an As vacancy with added F near the Al₂O₃/As-terminated In₀.₅Ga₀.₅As(001) interface (1.1 Å below the upper Al₂O₃/As-terminated In₀.₅Ga₀.₅As(001) interface (interface 1), in the In₀.₅Ga₀.₅As) was studied in hybrid DFT (HSE06) (remark: one site in one model), where its total spin magnetisation in charge state +2 equals 0.00 Bohr magnetons, its shortest bond distance from the F atom, to a neighbouring Al, charge state +2 equals 1.678 Å and its q_IAO(F), charge state +2 equals -0.59 e.
The reaction Ti(OiPr)4 → Ti(OiPr)3* + OiPr* (dissociative adsorption) on bare α-Al2O3(0001) (1.37 nm² surface cell) was studied in rev-vdW-DF2//r2SCAN+rVV10 (remark: not checked against measurements), where its reactant Ead (negative for exothermic adsorption) equals -5.08 eV, its product energy relative to the isolated reactants equals -5.31 eV and its ΔE from the isolated reactants to the product at the lowest-energy site found equals -5.42 eV.
aqueous Ga-As scission with HF as the etching species (Ga(OH)₂(H₂O)-AsH₂ cluster for GaAs) (1 additional explicit water molecule(s), 1 M etchant, pathway starting with coordination of the new group to the metal) was studied in r2SCAN-D4/SMD//B3LYP-D4 (remark: this method missed its lab check; in ωB97M-V/SMD it lies below a neighboring minimum, so is no barrier from that side; includes the metal's uptake of water; the metal may hold too few waters), where its Gibbs free energy of TS3 (Ga-As bond cleavage) relative to the separated reactants at 25 °C equals -7.3 kJ/mol.
the dissociation of BH₂N(C(CH₃)(NCH(CH₃)₂))(CH(CH₃)₂)* into iPr-amd* and BH₂* on the Cu(111) surface (iPr-amd: N,N'-diisopropylacetamidinate) was studied in harmonic transition-state theory on r2SCAN+rVV10//rev-vdW-DF2 (remark: the same calculation in rev-vdW-DF2 missed its lab check on barriers; a lower, chelated state may have been missed), where its log10(k1/s⁻¹), forward step, T = 200 °C equals 1.6, its log10(k1/s⁻¹), forward step, T = 300 °C equals 3.6 and its log10(k1/s⁻¹), forward step, T = 400 °C equals 5.1.
Within rev-vdW-DF2//r2SCAN+rVV10, the reaction O(surface) + Br2(g) → 2 Br(surface) + 1/2 O2(g) on initially bare rutile GeO2(110), after replacing 1.9 O per nm² by 2 Br each (1.07 nm² cell) (remark: not checked against measurements; sensitive to the slab's thickness) is found to have a mean ΔE_rxn from zero up to this coverage of 0.39 eV.
Within r2SCAN+rVV10//rev-vdW-DF2, the gas–solid reaction 5 Mo(C₆H₆)₂(g) + 3/2 Si₂H₆(g) → Mo₅Si₃(s) + 10 C₆H₆(g) + 9/2 H₂(g) (remark: this method missed its lab check, putting depositions too far uphill) is found to have an electronic reaction energy ΔEr of -11.30 eV, a reaction free energy at 200 °C with each gas at 1 bar of -16.61 eV, a reaction free energy at 300 °C with each gas at 1 bar of -17.69 eV and a reaction free energy at 400 °C with each gas at 1 bar of -18.76 eV.
An ordered monolayer of the amine C8H19N (R-NH2 → RNH2*, R = octyl) on clean Ta-terminated θ-TaN(0001) (1-molecule cell, 4.48 molecules/nm²) was studied in r2SCAN+rVV10 on rev-vdW-DF2 geometries (remark: not checked against measurements), where its substrate work function before coating equals 5.25 eV.
Within HSE06 ΔSCF on r2SCAN+rVV10 geometries, an N atom (bonded to 2 H and N) of intact adsorbed N2H4 on adsorbate-free (100) surface of Si₀.₅Ge₀.₅ with p(2×2)-ordered tilted dimers (coverage 0.82 × 10¹⁴ cm⁻²) (remark: one random arrangement of the alloy; less sure, as electrons probably drifted into a level that the hole pulls down) is found to have a N 1s BE (vs. E_vac of the adsorbate-free surface, one-point calibration to experiment) of 405.49 eV.
the gas-phase dissociative ionization e⁻ + NbCl4(OtBu) → NbCl4⁺ + OtBu + 2 e⁻ was studied in PBE0-D3(BJ)//ωB97X-D3(BJ) (remark: not checked against measurements), where its 0 K thermochemical limit for the reaction equals 11.11 eV.
Within RPBE, Mn diffusion along the Σ5 (310)[001] symmetric tilt grain boundary in fcc Rh (remark: the same calculation in r2SCAN missed its lab check) is found to have an energy change on segregation from the lowest-energy site in bulk Rh (negative if energetically favourable) of -0.05 eV.
The band of the O-H stretch of weakly hydrogen-bonded OH bonded to Si (2 modes per cell) at the reacting site after the step O-HfCl3* + O → O-HfOCl2* + Cl (earlier: HfCl4 binds at O-H and loses Cl as HCl) on α-cristobalite SiO₂(101) with a single-silanol density of 4.9 nm⁻² (1.6 nm² supercell) was studied in rev-vdW-DF2 (remark: such values missed their lab check in r2SCAN+rVV10; the product may have lower forms), where its harmonic freq. (intensity-weighted avg.) equals 3621 cm^-1.
Within DFT (r2SCAN), He interstitial at the (111) intrinsic stacking fault in platinum (Pt) (space group Fm-3m) (remark: not checked against measurements) is found to have a minimum segregation energy over the fault sites (E_seg < 0 when bound) of -0.859 eV.
Na_In in ordered In₀.₂₅Al₀.₇₅As (space group P-43m) (chemically ordered alloy) was studied in DD-RSH-CAM (remark: not converged with the cell's size), where its luminescence band width at 300 K for capture of an electron by the defect with charge -1 equals 0.31 eV.
Within rev-vdW-DF2, the dissociation step AlH(CH₃)₂(a) → AlH(CH₃)(a) + CH₃(a) on the Al-terminated RuAl(100) slab with extra Al preadsorbed at an areal density of 14.9 nm⁻² (1.07 nm² surface supercell) (remark: this method missed its lab check on clean surfaces' barriers; the barrier may be too high, as the path starts above the reactants' lowest state; the layer is metastable; further bonds break past the saddle) is found to have an intrinsic activation energy of the surface step, from the adsorbed reactant of 0.48 eV, a transition-state energy relative to the separately adsorbed products of 0.57 eV, an ETS − E(gas-phase reactant) of -0.98 eV and a transition-state energy relative to that on the clean surface, both referenced to the gas phase of 0.34 eV.
The (N_O–N_O) defect complex in zinc oxide (ZnO) (charge -1, Cs symmetry, atom: the defect's N with the longer distance to its nearest Zn, with 4 Zn as neighbours) was studied in DFT (r2SCAN), where its largest eigenvalue of the on-site force-constant matrix (all other atoms held fixed) equals 16.6 eV/Å², its second-largest eigenvalue of the single-atom Hessian (all other atoms frozen) equals 15.3 eV/Å² and its minimum principal value of the onsite force-constant tensor Φii (all other atoms clamped) equals 14.0 eV/Å².
Within RPBE//r2SCAN+rVV10, the reaction 1/2 H2(g) → H(surface) on H-covered Ru(10-10) at a coverage of 8.7 H atoms/nm², starting from the clean surface (surface unit cell of 0.92 nm²) (remark: r2SCAN+rVV10 missed its lab check; its electronic state is in doubt; r2SCAN+rVV10's magnetism here may be an artefact) is found to have a mean ΔE_rxn from zero up to this coverage of -0.45 eV and a coverage-averaged reaction energy, 6.5 nm⁻² → this coverage of -0.46 eV.
Within hybrid DFT (HSE06), Ga on Zr's site next to Ga on Zr's site in monoclinic ZrO2 (space group P21/c) (charge -1, spin 1/2, about C1 symmetry, nucleus: Zr with 7 O at 2.03 to 2.29 Å, 2.2 Å from the atom with the most spin) (remark: this charge is never the stable one; the isotropic part is numerically unsure by about 3 MHz; the isotropic part lacks core polarization) is found to have a smallest-magnitude principal value of the ⁹¹Zr hyperfine tensor of -0.08 MHz, an intermediate-magnitude principal value of the ⁹¹Zr hyperfine tensor of 3.43 MHz and an A(⁹¹Zr) principal value (largest in magnitude) of 4.17 MHz.
The (F_O–Sc_Mg) defect complex in magnesium oxide (MgO) (charge +1, spin 1/2, about C2v symmetry, nucleus: O with 6 Mg at 2.09 to 2.10 Å, 4.7 Å from the atom with the most spin, mean of 2 alike) was studied in PBEsol on HSE06 geometries, where its isotropic hyperfine interaction with the oxygen-17 nucleus equals -10.4 MHz, its anisotropic part b of the ¹⁷O hyperfine interaction (A∥ = a_iso + 2b) equals -0.14 MHz, its ¹⁷O nuclear quadrupole coupling e²Qq/h equals 0.09 MHz and its ∫(ρ↑ − ρ↓) dV over the atom's Voronoi cell equals 0.002 electrons.
aqueous-phase H₂O₂ oxidation of the Ge-H bond in the GeH(GeH₃)(OH)-H cluster model of Ge (microsolvated by 3 additional waters, etchant at 1 mol L⁻¹, alternative to the lowest-energy path found, oxidation in a single step) was studied in r2SCAN-D4/SMD//B3LYP-D4 (remark: this method missed its lab check; ωB97M-V's barriers for Ge and SiGe are far above those from measured etch rates), where its free energy of activation ΔG_act (25 °C, max. rise from reactants or any prior minimum) equals 81.7 kJ/mol.
Ti_B in cubic boron nitride (total magnetic moment 1 μB for q = 0 and 2 μB for q = -1) was studied in DD-r2SCAN + one-dimensional multiphonon theory with HSE06 coupling (remark: such values missed their lab check badly, and real capture can be far faster), where its direct NMP electron capture cross section, 300 K, charge state 0 equals 4.6e-18 cm².
indium-doped CdTe (F-43m) with a dopant concentration of 9.0×10²⁰ atoms/cm³ (6.25% of the cadmium replaced) (periodically repeated neutral impurity, at the pure host's r2SCAN+rVV10 lattice constants, SOC not included) was studied in HSE06 on r2SCAN geometries (remark: not checked against measurements), where its theoretical band gap of the pristine host equals 1.541 eV.
The (Zn_In–V_In) defect complex in bixbyite indium oxide (lowest-energy configuration for each charge state) was studied in DFT (r2SCAN) (remark: the supercell may bias an open shell's anisotropy; not checked against measurements), where its lowest (most negative or least positive) strain derivative of the formation energy among defect orientations, (001) biaxial tension, charge state -1, Fermi level at the valence band maximum equals -6 meV/%, its maximum dE_f/dε over defect orientations for biaxial tensile strain in the (001) plane, q = -1, EF at the VBM equals 67 meV/%, its lowest slope of formation energy vs. tensile strain among defect orientations, uniaxial stress along [110], charge -1, Fermi level at the valence band maximum equals -40 meV/% and its formation energy change per unit tensile strain under [110] uniaxial stress, highest value over orientations, q = -1, EF at the valence band maximum equals 85 meV/%.
The recoil ejection of F from the surface of TiN(100) slab, bare before N was replaced by 3 F at 5.6 per nm² (10.77 eV primary knock-on atom F, 2.81 Å deeper than the outermost atom, 3 F–Ti bonds to the slab, directed along the normal toward vacuum, 0.71 nm² cell, 0 K, one simulation) was studied in r2SCAN molecular dynamics, where its ΔE_pot at 47.58 fs equals 6.69 eV, its ΔE_pot at 56.26 fs equals 7.33 eV, its ΔE_pot at 67.34 fs equals 8.03 eV, its ΔE_pot at 77.07 fs equals 8.19 eV and its ΔE_pot at 89.36 fs equals 8.04 eV.
Within RPBE, Si on the Ru site at the coincidence interface between RuAl(110) and Ta-terminated TaN(0001) in the WC structure (one impurity atom per 1.51 nm², near-coincidence match of 6:10 surface cells, in-plane rotation 24.7°, misfit accommodated by straining TaN 1.6% and -0.5%) (remark: the same calculation in r2SCAN missed its lab check; an idealized interface, with no sites tried inside the TaN; a lower, rearranged form isn't counted; the conductor would break within itself first) is found to have a solute-induced change in the work of separation per solute atom in the Rice-Wang model, solute on the TaN side after fracture (negative = embrittling) of -0.61 eV.
An O atom (bonded to 4 In; 2.90 Å from the defect) at an O vacancy holding one H (charge -1; as H on metal; the missing O was bonded to 4 In; nearest metals In at 1.6 Å, In at 2.0 Å, In at 2.3 Å, In at 2.7 Å and In at 3.8 Å) in amorphous oxide with a metal composition of In:Ga:Zn = 4:1:1 was studied in HSE06 on r2SCAN geometries (remark: such values missed their lab check; a learned potential made the glass; it may ionize in a larger cell; metals trap two of the electrons, and in HSE06 such forms are almost never as stable as charge +1), where its ¹⁷O C_Q equals -2.90 MHz.
Within DFT (r2SCAN), an O atom (bonded to 4 In; to 3 In without the defect; 2.30 Å from the defect) at an O vacancy (charge +2; the missing O was bonded to 3 In and 1 Zn; nearest metals In at 2.3 Å, In at 2.3 Å, In at 2.6 Å, Zn at 2.7 Å and In at 3.3 Å) in amorphous In-Zn mixed oxide with a molar In-to-Zn ratio of 2:1 (remark: not checked against measurements; a learned potential made the glass; includes a lasting rearrangement of the glass; without the cell's charged background, about 0.2 eV higher per unit of positive charge; with the core hole its sign may differ) is found to have an initial-state oxygen 1s core-electron binding energy minus its mean value in the film without defects of 0.55 eV and an initial-state O 1s core-level shift (CLS) from the same atom's binding energy in the pristine structure of 0.54 eV.
Mg_5 on Si(111):CH₃, one CH₃ per outermost Si atom (most favorable adsorption geometry found, cluster unreacted with the surface) was studied in rev-vdW-DF2 (remark: the same calculation in r2SCAN+rVV10 missed its lab check; a larger cell may hold a lower, longer shape), where its binding energy per atom relative to isolated adatoms (positive = bound) equals 0.24 eV, its adatom detachment energy (one atom, final state an isolated adatom) equals 0.27 eV, its formation energy per metal atom (reference: bulk metal) equals 1.01 eV, its average energy per atom needed to remove all atoms of the cluster from the surface to vacuum as free atoms equals 0.36 eV and its E_3 + E_2 − EN (adsorbed clusters, N the total number of atoms) equals 0.76 eV.
the reaction Ni(CH2CHCH2)(Cp)* → Ni(Cp)* + CH2CHCH2* on Ni-terminated δ-Ni2Si(100) (axes b < a < c) precovered with 5.7 CH3 per nm² (1.05 nm² cell) was studied in r2SCAN+rVV10//rev-vdW-DF2 (remark: the same calculation in rev-vdW-DF2 missed its lab check on clean surfaces' barriers; the layer rearranges into a higher form than its reference, and a lower one may exist; it binds differently on the clean surface; the clean surface's value is doubtful), where its transition-state energy relative to that on the clean surface, both referenced to the gas phase equals 4.04 eV.
wurtzite-structure AlN with 6.25% cation-site occupancy by hafnium and 2.08% charge-compensating metal-site vacancies ((0001) film, +2% biaxial strain, Al₄₄Hf₃N₄₈ SQS cell, homogeneous polarization switching via the h-BN-like structure) was studied in r2SCAN+rVV10, where its anion switching displacement relative to the cations (mean) equals 1.071 Å and its path-averaged effective charge of an anion equals -3.01 e.
Within RPBE on r2SCAN geometries, Cd_Al in intermetallic OsAl (space group Pm-3m) (element-rich limits at μi = μi(pure element) or where a vacancy formation energy reaches zero, other compounds neglected) (remark: not checked against measurements) is found to have a Cd impurity formation energy in the Os-rich limit, referenced to bulk Cd of 2.67 eV and a Cd impurity formation energy in the Al-rich limit, referenced to bulk Cd of 3.39 eV.
Within DLPNO-CCSD(T)/CBS//B3LYP-D4 plus ωB97M-V/SMD solvation, acid hydrolysis of the Si–O bond in the SiO₂ cluster model Si(OSiH₃)₂F-OSiH₃ by aqueous H₃O⁺ (explicit solvation by 3 further H2O, 1 mol dm⁻³ etchant, by an associative mechanism) (remark: this method missed its lab check; in ωB97M-V/SMD it lies below a neighboring minimum, so is no barrier from that side; probably too high, as the hydronium must stay beside the bond) is found to have a Gibbs free energy of TS3 (Si-O bond cleavage) relative to the separated reactants at 25 °C of 91.2 kJ/mol.
Within ωB97X-D3(BJ), the gas-phase oxidative-addition reaction [Ir(acac)(CO)₂] + H₂S → [IrH(acac)(SH)(CO)₂] (acac: acetylacetonate) is found to have a Hirshfeld partial charge on Ir in the reaction product of 0.21 e.